Computed values

We ran r2SCAN with independent particles and HSE06's gap, at 589 nm on TaCa2N3 (space group C2/m) (gap: HSE06, wavelength: 589, thickness: 500) and found that its refractive index at 589 nm, if that lies below the direct gap is 3.06 and its birefringence at 589 nm, if that lies below the direct gap is 0.126.

We ran r2SCAN+rVV10 on ZnSb2 (space group C222_1) and found that its density is 5.29 g/cm³, its energy above competing phases is 52 meV/atom and its cohesive energy is 2.43 eV/atom.

We ran GGA-PBEsol on BeThGe (space group P6_3/mmc) and found that its phonon-limited resistivity at 300 K along the best direction, with spin-orbit coupling is 11.64 μΩ cm, its ratio of the highest to the lowest resistivity by direction, with spin-orbit coupling is 1.35, its phonon-limited resistivity at 77 K by Ziman's formula, with spin-orbit coupling is 1.67 μΩ cm, its rise of the phonon-limited resistivity with temperature at 300 K, with spin-orbit coupling is 0.393 % per K, its Drude lifetime of the electrons at 300 K, with spin-orbit coupling is 43.7 fs and its plasma energy in PBEsol, with spin-orbit coupling is 2.96 eV.

We ran r2SCAN+rVV10 on PtCs2Te (space group P-3m1) and found that its density is 5.95 g/cm³ and its cohesive energy is 3.20 eV/atom.

In experiments on Zn2GeO4 (willemite, R-3), the band gap is 4.6 eV. When Zn2GeO4 (space group I-42d) (start: r²SCAN) is calculated with G₀W₀@r2SCAN, the least direct gap by G0W0 from r2SCAN is 4.52 eV and the excess of the least direct gap over the band gap by G0W0 from r2SCAN is 0.05 eV.

When FeMgGdH6 (space group F-43m) is calculated with r²SCAN, the calculated band gap is 0.00 eV.

We ran HSE on BeOHF (space group Pmn2_1) and found that its calculated least direct gap is 9.56 eV, its density is 2.57 g/cm³ and its energy above competing phases is 94 meV/atom.

We ran r2SCAN+rVV10 on PbBaF6 (space group C2/m) and found that its calculated least direct gap is 3.43 eV.

We ran r2SCAN+rVV10 on K4CdP2 (space group R-3m) and found that its change of the mean refractive index with pressure is 1.26 10⁻³ per GPa, its largest stress-optic coefficient is 21.7 per TPa, its largest acousto-optic figure of merit for longitudinal sound is 1.92 10⁻¹⁵ s³/kg and its largest Brillouin figure n⁷p²/ρv is 42.7 10⁻⁹ m² s/kg.

We ran r²SCAN on Na3KS4 (space group P-3m1) and found that its volume is 24.3 Å³/atom.

We ran HSE on Sr2CO6Se (space group P2_1/m) and found that its calculated least direct gap is 6.03 eV.

In experiments on GaAgTe2 (I-42d), the formation enthalpy is -140.2 kJ/mol, or -0.3633 eV/atom. We ran r2SCAN+rVV10 on chalcopyrite GaAgTe2 and found that its formation energy is -0.30 eV/atom.

We ran r2SCAN+rVV10 on BaGa2Po4 (space group I422) and found that its net magnetic moment is 0.00 μB/atom.

When Cs4(N3)3Br (space group Im-3) is calculated with r²SCAN, the formation energy is -0.45 eV/atom.

When BiBaRa (space group P4/nmm) is calculated with r2SCAN+rVV10, the volume is 46.4 Å³/atom.

We ran r²SCAN on ZnCuLuSe3 (space group Cmc2_1) and found that its volume is 22.7 Å³/atom.